Calculated properties

rev-vdW-DF2 predicts that PrSiI (P-3m1) (remark: 4f moments left out) has a net spin moment of 0.00 Bohr magnetons per atom.

the study of doping limits (r2SCAN+rVV10, against HSE06's band edges) gives KCuPdS5 (P2_1/m) a p-type doping limit relative to the valence band maximum of 0.01 eV and an n-type dopability limit below the conduction-band minimum (CBM) of 0.72 eV.

HSEsol gives HfVO4 (P2/c) a largest atom-resolved magnetic moment of 0.75 Bohr magnetons, a spontaneous magnetization of 0.00 T and an energy by which FM order is favored over the best competing order of -1 meV per magnetic atom.

r2SCAN predicts that Ti3N2 (Immm) has a modulus of rigidity (G) of 133 GPa and a Young's modulus of elasticity of 331 GPa.

the study of a defect (r2SCAN, against HSE06's band edges) predicts that interstitial Zn in AlTaO4 (C2/m) has a defect formation energy E_f (E_F at midgap, most favorable chemical potentials) of 0.35 eV and an interstitial E_f at E_F = E_g/2 (elemental chemical potential) of 0.35 eV.

r2SCAN predicts that CaMnGe (P4/nmm) has a theoretical minimum direct band gap of 0.28 eV.

r2SCAN gives Mg2Rh3Al (Cmmm) a formation enthalpy of -0.75 eV atom⁻¹.

HSE06 predicts that Mg3CdS4 (Cmmm) has a theoretical minimum direct band gap of 2.75 eV and a theoretical electronic band gap E_g with SOC included of 2.68 eV.

r2SCAN+rVV10 gives Ni2CrTe3 (P6_3/mmc) a net spin moment of 0.00 Bohr magnetons per atom.

PBEsol gives the (11-22) face of LuSiB (P-6m2) a workfunction of 3.97 eV.

the study of a defect in DD-RSH-CAM (with r2SCAN's lattice and size correction) predicts that a Cu-on-Mg substitution in rock salt magnesium sulfide has a DD-RSH-CAM acceptor transition level of the defect relative to the valence band maximum of 2.41 eV and a deepest defect level from the nearest band edge (DD-RSH-CAM) of 2.04 eV.

r2SCAN predicts that Ag2P2O7 (C2/m) has a theoretical E_gap of 0.70 eV.

r2SCAN gives chalcopyrite zinc germanium arsenide (I-42d) a net spin moment of 0.00 Bohr magnetons per atom.

r2SCAN+rVV10 predicts that BiSb3Te3S3 (Cm) has a mean atomic volume of 29.8 A^3/atom.

optB88-vdW gives Cr5Se8 (C2/m) a D_calc of 5.75 g/cm^3, an energy above the convex hull of competing phases of 18 meV/atom and a Fermi-level density of states of 0.31 per eV per atom.

r2SCAN+rVV10 predicts that the (001) face of Sr2TaO3N (Immm) has an electron affinity χ from a semilocal functional of 1.58 eV and an IE (semilocal DFT) of 2.62 eV.

r2SCAN predicts that the (310) face of BiAsO4 (bismuth arsenate) (I4_1/amd) has a γ_surf of 0.55 J/m2.

r2SCAN gives the (100) face of MgHg4Te5 (I-4) a γ_surf of 0.14 J/m2.

r2SCAN gives the (221) face of TiTaRe2 (Fm-3m) a γ_surf of 3.52 J/m2.

r2SCAN gives Ni5Cu4 (I4/mmm) a mean atomic volume of 10.9 A^3/atom.

r2SCAN predicts that Hg15Cd16MnO16Se16 (P1) has a formation enthalpy of -0.66 eV atom⁻¹.

py-sc-fermi, on r2SCAN's energies with HSE06's band edges predicts that PbTi2O6 (C2/m) has an E_F − E_VBM (T = 300 K) of 1.41 eV and a log₁₀(incorporated acceptor concentration/cm⁻³) of 20.0.

r2SCAN gives LiPd2Be (Fm-3m) a D_calc of 8.13 g/cm^3, an energy above the convex hull of competing phases of -14 meV/atom, an energy of cohesion of 3.93 eV atom⁻¹ and a Fermi-level density of states of 0.17 per eV per atom.

r2SCAN gives Y4AlSe2 (Cmcm) a formation enthalpy of -1.28 eV atom⁻¹.

r2SCAN predicts that Ga24WB7N32 (P1) has a D_calc of 6.01 g/cm^3, an energy above the convex hull of competing phases of 268 meV/atom and an energy of cohesion of 4.80 eV atom⁻¹.

r2SCAN gives ZrRuSb (F-43m) a modulus of rigidity (G) of 50 GPa and a Young's modulus of elasticity of 135 GPa.

r2SCAN predicts that the (10-1) face of Pt4B3 (C2/c) has a γ_surf of 0.92 J/m2.

r2SCAN+rVV10 gives SrCaMgSi2O7 (P2_1) a formation enthalpy of -3.28 eV atom⁻¹.

r2SCAN+rVV10 predicts that SrZrTeO6 (P312) has a modulus of rigidity (G) of 45 GPa and a Young's modulus of elasticity of 118 GPa.

r2SCAN predicts that the (101) face of Ni3Pt2 (P-1) has a workfunction of 4.72 eV.

r2SCAN predicts that the (010) face of Ce3FeC3 (Cmcm) has a γ_surf of 1.01 J/m2.

rev-vdW-DF2 gives SbTe (P-3m1) a net spin moment of 0.00 Bohr magnetons per atom.